Crystal, Case, Method, Remark, Reaction entropy at 298 K and 1 bar [J/(mol K)], Zero-point contribution to the reaction enthalpy [kJ/mol]
gas-phase reaction Si(CH3)3(N(CH3)2) + cyclo[NHSiH2NHSiH2] → Si(CH3)3(NHSiH2NHSiH2N(CH3)2), second reactant: a molecular model of a silazane ring of two Si; surface modeled: silicon nitride, ωB97X-D3(BJ), a structure keeps a stray imaginary mode, -167.9, 7.8
silylation channel of the gas-phase Ti(CH₃)Cl₃ + Si₂H₆ reaction leading to Ti(SiH₃)Cl₃ + SiH₃CH₃, -, ωB97X-D3(BJ), -, 0.8, 4.5
gas-phase reaction MoO2Br2 + Si(OH)(OSiH3)3 → MoO(OSi(OSiH3)3)(OH)Br2, second reactant: a molecular model of a lone silanol; surface modeled: silica, ωB97X-D3(BJ), -, -218.3, 6.3
gas-phase reaction CH3CH2OH + cyclo[OSiH2OSiH2OSiH2] → CH3CH2OSiH2OSiH2OSiH2OH, second reactant: a molecular model of a siloxane ring of three Si; surface modeled: silica, ωB97X-D3(BJ), -, -142.4, 4.2
"GaF₃ + SiF₂ → Ga(SiF₃)F₂ (insertion, gas phase)", -, ωB97X-D3(BJ), -, -157.3, 8.9
"Al(CH₃)₃ + SiH₂ → Al(SiH₂CH₃)(CH₃)₂ (insertion, gas phase)", -, ωB97X-D3(BJ), -, -133.1, 18.3
the gas-phase protolysis ScCp3 + HI → ScCp2I + CpH, -, ωB97X-D3(BJ), -, 54.4, 10.2
gas-phase protolysis Ru(C2H5)Cp(CO)2 + CH3CH(CH3)OH → Ru(CH3CH(CH3)O)Cp(CO)2 + C2H6, -, ωB97X-D3(BJ), -, -27.2, -3.6
HfI₄ + CH₃OH → Hf(CH₃O)I₃ + HI (gas-phase protonolysis), -, ωB97X-D3(BJ), -, 5.0, -12.6
gas-phase reaction Si(CH3)2(N(CH3)2)2 + Si(OH)(OSiH3)3 → Si(CH3)2(N(CH3)2)(OSi(OSiH3)3) + HN(CH3)2, second reactant: a molecular model of a lone silanol; surface modeled: silica, ωB97X-D3(BJ), -, -52.2, 8.0
vapor-phase ligand metathesis of IrCl₃ with Si₂H₆ giving IrHCl₂ and SiH₃SiH₂Cl, -, ωB97X-D3(BJ), -, 14.6, 0.3
gas-phase oxidative addition CoCp(CO) + CH3CH2I → Co(C2H5)CpI(CO), -, ωB97X-D3(BJ), -, -199.1, 9.5
the gas-phase silylation Mo(CH2CHCH2)Cp(CO)2 + SiH4 → Mo(CH2CHCH2)(SiH3)(CO)2 + CpH, -, ωB97X-D3(BJ) (ωB97X-V for some structures), -, 55.0, -0.9
reaction Ir(acac) + HI → IrH(acac)I in the gas phase, acac: acetylacetonate, ωB97X-D3(BJ), -, -134.3, 8.8
gas-phase addition reaction of WO₂Cl₂ with SiH₂Cl₂ giving WO(SiH₂ClO)Cl₃, -, ωB97X-D3(BJ), -, -168.9, 4.8
gas-phase oxidative addition Rh(hfac)(CO) + SiH4 → RhH(SiH3)(hfac)(CO), hfac: hexafluoroacetylacetonate, ωB97X-D3(BJ), -, -146.7, 8.9
formation of RuH₂Cl₂(CO)₂ from RuCl₂(CO)₂ and H₂ by gas-phase oxidative addition, -, ωB97X-D3(BJ), "a species has a lower, rearranged form", -118.6, 16.3
silylation channel of the gas-phase TiCl₄ + SiH₂Cl₂ reaction leading to Ti(SiHCl₂)Cl₃ + HCl, -, ωB97X-D3(BJ), -, 1.4, -6.8
gas-phase reaction Ru(C2H5)Cp(CO) + B(OH)(OSiH3)2 → RuH(OB(OSiH3)2)(C2H5)Cp(CO), second reactant: a molecular model of boron's hydroxyl; surface modeled: silica, ωB97X-D3(BJ), "a species has a lower, rearranged form", -185.0, 0.7
vapor-phase ligand metathesis of MoOF₄ with Al(CH₃)₃ giving MoO(CH₃)F₃ and Al(CH₃)₂F, -, ωB97X-D3(BJ), -, 17.1, 3.2
gas-phase oxidative addition Ir(C2H4)Cp + HI → IrH(C2H4)CpI, -, ωB97X-D3(BJ), -, -153.0, 18.4
the gas-phase ligand exchange NbI5 + Al(CH3)3 → Nb(CH3)I4 + Al(CH3)2I, -, ωB97X-D3(BJ), -, 13.8, 3.8
gas-phase protolysis Co(tmeda)Cl2 + HCOOH → Co(tmeda)(HCOO)Cl + HCl, tmeda: tetramethylethylenediamine, ωB97X-D3(BJ), -, -24.1, -11.3
gas-phase reaction HfCp2Cl2 + Si(NH2)4 → Hf(NHSi(NH2)3)CpCl2 + CpH, second reactant: a molecular model of an amino group; surface modeled: silicon nitride, ωB97X-D3(BJ), "the new group bends back onto the metal, which a surface may not allow", 6.5, -1.4
gas-phase reaction HfCl4 + SiF(OH)(OSiH3)2 → Hf(OSiF(OSiH3)2)Cl3 + HCl, second reactant: a molecular model of a silanol beside a fluoride; surface modeled: silica, ωB97X-D3(BJ), -, -52.0, -7.4
gas-phase reaction HfCpCl3 + cyclo[CH2SiH2CH2SiH2] → Hf(CH2SiH2CH2SiH2(cyclo[CHCHCHCHCH]))Cl3, second reactant: a molecular model of a carbosilane ring of two Si; surface modeled: a low-k organosilicate, ωB97X-D3(BJ), "the new group bends back onto the metal, which a surface may not allow", -173.5, 2.3
the gas-phase ligand exchange SiH(CH3)3 + Si2H6 → SiH2(CH3)2 + CH3SiH2SiH3, -, ωB97X-D3(BJ), -, 18.6, 1.6
the gas-phase reaction HCl + cyclo[OSiH2OSiH2OSiH2] → HOSiH2OSiH2OSiH2Cl, second reactant: a molecular model of a siloxane ring of three Si; surface modeled: silica, ωB97X-D3(BJ), -, -101.1, 10.9
vapor-phase abstraction reaction of RhCl(CO)₂ with hydrogen atoms producing Rh(CO)₂ and HCl, -, ωB97X-D3(BJ), -, 30.7, 10.5
vapor-phase ligand metathesis of TaCl₅ with SiH₂I₂ giving TaCl₄I and SiH₂ClI, -, ωB97X-D3(BJ), -, 13.8, 0.5
gas-phase reaction Ru(C2H5)Cp(CO)2 + Si(OH)(OSiH3)3 → RuCp(OH)(CO)2 + Si(OSiH3)3(CH2CH3), second reactant: a molecular model of a lone silanol; surface modeled: silica, ωB97X-D3(BJ), -, 0.4, -2.4
vapor-phase ligand metathesis of SiH₂I₂ with BH₃ giving SiH₃I and BH₂I, -, ωB97X-D3(BJ), -, 11.4, 1.5